Calculated properties

Compound	Space group	Method	Result
La2MgPt3Ga4	P-4m2	r2SCAN meta-GGA	La 5d orbital occupancy per atom 2.1; La 5d-band center vs. EF (occupied states) -2.46 eV; La 4f orbital occupancy per atom 0.2; La 4f-band center vs. EF (occupied states) -1.85 eV; Pt 5d orbital occupancy per atom 9.0; Pt 5d-band center vs. EF (occupied states) -3.46 eV
C3H6BiN9O	P21/c	r²SCAN+rVV10	O 2p orbital occupancy per atom 4.6; centre of gravity of the occupied O 2p states with respect to the top of the valence band -4.02 eV; N 2p orbital occupancy per atom 3.2; centre of gravity of the occupied N 2p states with respect to the top of the valence band -4.63 eV; H 1s orbital occupancy per atom 0.6; centre of gravity of the occupied H 1s states with respect to the top of the valence band -4.94 eV